DFT results

compound, symmetry, functional, result
orthorhombic PSeCl9, "Ima2, No. 46", r2SCAN+D4, calculated Kane energy of the transition across the least direct gap 1.06 eV
NaMgPO4, P21, hybrid DFT (HSE06), calculated least direct gap 6.40 eV
PrPdZn4, P-6m2, DFT (r2SCAN), density 8.00 g/cm³; energy above competing phases 1 meV/atom; states at Fermi level 0.44 per eV per atom
tetragonal SnO, -, DFT (r2SCAN), density-of-states mass of the electrons 0.47 mₑ; electron mass in the lightest direction 0.22 mₑ; electron mass in the heaviest direction 0.42 mₑ; electrons' distance to the next band at their edge 0.00 eV; density-of-states mass of the holes 2.34 mₑ; hole mass in the lightest direction 0.80 mₑ
Cu2ZnGeTe4, I-4, DFT (r2SCAN), complexity factor with 10²⁰ holes per cm³ at 600 K 1.7
cubic Li3Al, "Pm-3n, No. 223", "the learned potential PET-MAD, at its own relaxed structure and not DFT's", "volume in a learned potential, at its own relaxed structure 17.45 Å³ per atom; formation energy in a learned potential, at its own relaxed structures -0.021 eV per atom; energy above rivals in a learned potential, at its own relaxed structures 115 meV per atom"
Zr2TiCu3, R-3m, DFT (r2SCAN), energy of formation -0.08 eV per atom
tetragonal LaMg2Zn2, "I4/mmm, No. 139", DFT (PBEsol), net moment 0.00 μB per atom
tetragonal Pd2Be, "I4/mmm, No. 139", DFT (r2SCAN), density 9.92 g/cm³; energy above competing phases -16 meV/atom; cohesive energy 4.50 eV/atom; states at Fermi level 0.30 per eV per atom
monoclinic NaMnCdGe2, "P2_1/m, No. 11", DFT (r2SCAN), volume 21.2 Å³ per atom
trigonal V2Os, "P-3m1, No. 164", DFT (r2SCAN), volume 13.3 Å³ per atom
orthorhombic BaH2SI2, "Pnma, No. 62", r2SCAN+rVV10, bulk modulus 17 GPa
monoclinic Rb2MoO4, "C2/m, No. 12", "r2SCAN, of the electrons alone, at long wavelengths", refractive index 1.613; birefringence 0.015
tetragonal BaCu2O2, "I4_1/amd, No. 141", r2SCAN+rVV10 with independent particles and HSE06's gap, electronic permittivity by independent particles 5.08; spread of the onset of absorption between polarisations 0.65 eV; limiting solar efficiency of a film 500 nm thick 7.1 %; absorption coefficient at 589 nm 0.00 per μm
tetragonal Ho2AlSn2, "P4/mbm, No. 127", DFT (r2SCAN), volume 24.7 Å³ per atom
Li2Cd2AlP3, Imm2, DFT (r2SCAN), mean electron mass 0.33 electron masses